Calculated properties

monoclinic NbVMo4 (space group P21/m, monoclinic), +1.2% biaxial strain in the (001) plane / DFT-r2SCAN / mean atomic volume 16 Å^3/atom
monoclinic C2H4N2Se2 (space group P21/c, monoclinic), at 0.5 GPa / rVV10 / electron band mass 1.17 m_e
cubic Nb4CuTe8 (space group F-43m, cubic), on the lattice of V4CuTe8 / DFT-r2SCAN / mean nearest-neighbor separation 2.641 Å / mean bond length between the Nb site and its 6 nearest neighbours 2.822 Å
V2MoO8 (space group Cmm2), -1.5% uniaxial strain along [100] / TASK / electron band mass 1.13 m_e